Calculated properties

Q: What does B2GP-PLYP-D3(BJ)//ωB97X-D3(BJ) give for the gas-phase dissociation CH2NHMe → NHMe + CH2 (parent molecule: methylaminomethyl radical) (remark: not checked against measurements)?
A: The ΔE_diss(0 K) is 4.20 eV.

Q: What does ωB97M-V//ωB97X-D3(BJ) give for the gas-phase dissociation EtOH → OEt + H (parent molecule: ethanol) (remark: not checked against measurements; a structure keeps a stray imaginary mode)?
A: The ΔE_diss(0 K) is 4.32 eV.

Task: estimate the PBE0-D3(BJ)//ωB97X-D3(BJ) result for the gas-phase dissociation SnH2(thf) → SnH(thf) + H (thf: tetrahydrofuran) (remark: not checked against measurements).
Answer: ΔE_diss(0 K) 2.65 eV

Task: estimate the r2SCAN-D4//ωB97X-D3(BJ) result for the gas-phase dissociation Pd(allyl)F → PdF + allyl (remark: not checked against measurements).
Answer: ΔE_diss(0 K) 3.01 eV

Q: What does PBE0-D3(BJ)//ωB97X-D3(BJ) give for the gas-phase dissociation ZrCp(OH) → Zr(OH) + Cp (remark: not checked against measurements)?
A: The ΔE_diss(0 K) is 4.74 eV.

Task: estimate the B2GP-PLYP-D3(BJ)//ωB97X-D3(BJ) result for the dissociation of gaseous Mo(CO)5(PH3) into Mo(CO)4(PH3) and CO (remark: not checked against measurements).
Answer: ΔE_diss(0 K) 1.78 eV

Q: What does PBE0-D3(BJ)//ωB97X-D3(BJ) give for the splitting of a free AlBrI2 molecule into neutral AlBrI and I fragments (remark: not checked against measurements)?
A: The ΔE_diss(0 K) is 3.31 eV.

Task: estimate the B2GP-PLYP-D3(BJ)//ωB97X-D3(BJ) result for the gas-phase dissociation SiMe3Et → SiMe2Et + CH3 (remark: not checked against measurements).
Answer: ΔE_diss(0 K) 3.85 eV